Crystal  Space group  Case  Method  Remark  Work function [eV]  measured
ZrTe2 (zirconium(IV) telluride)  P-3m1  two-dimensional structure, 1L nanosheet  LDA  -  5.1  -
(10-10)-oriented hcp aluminium surface  P63/mmc  d_slab = 9.8 Å  MS2  -  4.1  Al (fcc, Fm-3m): work function 4.08 eV
GeH (germanium monohydride)  -  neutral H vacancy in a sheet, simulation box of 36 atoms  PBEsol  doubtful  5.2  -
(111)-oriented AgSn2 surface  Fm-3m  d_slab = 3.9 Å  optB86b-vdW  -  4.4  -
Li2AgCd  -  (110)-oriented film, ~9 Å thick, outermost Ag replaced by Hg  r²SCAN  -  3.9  -
HfTe2  P-3m1  sheet, 2 layers  LDA  -  5.0  -
(110)-oriented CoNiAl2 surface  P4/mmm  d_slab = 10.2 Å  PBE  -  4.8  -
(100)-oriented TaSiAs surface  P4/nmm  d_slab = 7.0 Å  r²SCAN  -  4.5  -
ZrGeSi  C2/c  (001) surface, 4.5 Å film  PBEsol  -  3.7  -
Zr2TiN3  P-3m1  (10-10) surface, 10.9 Å film  PBE  -  3.6  -
(001)-oriented fcc metallic silver surface  -  d_slab = 6.1 Å  PBEsol  -  4.4  work function 4.64 eV (fcc, single crystal, (001) face)
AgAl  R-3m  (11-20) surface, 7.4 Å film  PBE  -  4.4  -
Ta3Ge2Si4  -  (001)-oriented film, film thickness ca. 13 Å, {0001} surface in the underlying hexagonal setting, Sn substitution at the outermost Si positions  LDA  -  4.4  -
Sc2VN3  -  (10-10)-oriented film, thickness ≈ 8 Å, indexed as {211} in the underlying cubic cell, In substituted for the outermost Sc  HSE06+D3(BJ)-ATM  doubtful: this k-mesh is coarse for a metal  4.6  -
(100)-oriented LaNi2Ge2 surface  I4/mmm  d_slab = 8.3 Å  r²SCAN  -  3.9  -
(010)-oriented ordered Zr0.5Ti0.5Si2 surface  Amm2  d_slab = 5.4 Å  PBE  -  4.5  -